Crystal	System	Theory	Combined IAO charge of all outer-sphere H2O molecules [e]
aqueous [Sb(C6H4O2)(OH)4]⁻	octahedral, singlet, ligand bound by 2 phenolic O; ligand, in any protonation state: catecholate	ωB97M-V/SMD//B3LYP-D4 with 12 explicit outer waters	-0.23
[Sc(SO$_{4}$)$_{2}$(H$_{2}$O)$_{4}$]− in water	pentagonal bipyramidal, singlet, ligand bound by 3 sulfuryl O; ligand, in any protonation state: sulfate	ωB97M-V/SMD//B3LYP-D4 with 12 explicit outer waters	-0.03